First-principles data

| compound | space group | experimental value | method | remark | energy of formation [eV per atom] |
|---|---|---|---|---|---|
| ordered Mg<sub>0.75</sub>Zn<sub>0.25</sub>O | P4/mmm | - | DFT (PBEsol) | - | -2.4 |
| manganese diselenide | Pnma | MnSe2 (Pa-3): formation enthalpy -180.5 kJ/mol (298 K) | DFT (PBE) | doubtful: it includes the strain energy of another functional's geometry | -0.4 |
| Hf<sub>3</sub>Ca<sub>3</sub>Ge<sub>2</sub>C<sub>2</sub> | P-4m2 | - | DFT (PBEsol) | - | -0.3 |
| VTa<sub>3</sub>B<sub>4</sub> | Pm | - | DFT (PBEsol) | doubtful: it includes the strain energy of another functional's geometry | -0.8 |
| Sr2ZrRuO6 | I4/m | - | DFT (PBE) | - | -2.6 |
| HfTaC<sub>2</sub> | R-3m | - | DFT (PBEsol) | - | -0.9 |
| La<sub>2</sub>BeSb<sub>2</sub>Se | P-6m2 | - | r2SCAN+rVV10 | - | -0.8 |
| MnCoNi | P3m1 | - | DFT (PBEsol) | doubtful | 0.0 |
| PbMgS<sub>2</sub> | R3m | - | r2SCAN+rVV10 | - | -1.0 |
| In6AlGaP8 | Amm2 | - | MACE-MPA-0 (machine-learned potential) | - | 0.0 |
| CuNi<sub>3</sub> | Cmmm | - | SevenNet-0 (machine-learned potential) | - | 0.1 |
| In<sub>2</sub>CuGeO<sub>6</sub> | P-6m2 | - | MACE-MPA-0 (machine-learned potential) | - | -1.4 |